First-principles data

| Crystal | Space group | Case | Theory | Remark | Result |
|---|---|---|---|---|---|
| InGaZnO4 | P2/m | Hf on In's site next to Mg on Zn's site, Ga and Zn ordered in rows, charge +1, on the In site with 6 O at 2.17 to 2.23 Å, atom: O with 1 Ga at 1.88 Å, 1 Mg at 1.98 Å, 1 Zn at 2.01 Å and 1 Hf at 2.33 Å, 2.0 Å from the defect | PBEsol ΔSCF on r2SCAN geometries | such values missed their lab check | O 1s XPS chemical shift vs. the equivalent site in the defect-free crystal 0.32 eV; O 1s core-level shift with respect to the site-averaged pristine bulk value 0.42 eV |
| outward O diffusion at CoSi$_{2}$(111) (Si-terminated) | - | 4.0 oxygen adatoms per square nanometer (2 per cell), all left on the surface but the most weakly bound, which reaches its best buried site no deeper than 2.58 Å from its best site 2.58 to 5.16 Å down | rev-vdW-DF2 | not checked against measurements; the thin clean slab is slightly more stable with its upper planes slid; a whole plane shifted sideways, so it may depend on the slab's size | attempt frequency ν$_{0}$ (T = 300 °C) 7.2e+12 s⁻¹ |
| Al(CH3)3 adsorbed on Al-terminated Al3Ti(110) | - | - | RPBE//rev-vdW-DF2 | the same calculation in rev-vdW-DF2 missed its lab check; some starts fell apart, so it may be short-lived | chemisorption or physisorption energy (negative if bound) -0.05 eV; E$_{form}$ (ref. Al(s), CH$_{4}$(g), H$_{2}$(g)) 2.06 eV |
| gaseous Co(CO)(NO)(PF3)⁺ | - | doublet, cation of: carbonyl(nitrosyl)(trifluorophosphine)cobalt | ωB97X-D3(BJ) | - | distance between Co and C 1.958 Å; distance between Co and N 1.791 Å; distance between Co and P 2.277 Å; angle between the Co–C and Co–N bonds 133 degrees; angle between the Co–C and Co–P bonds 102 degrees; angle between the Co–N and Co–P bonds 125 degrees |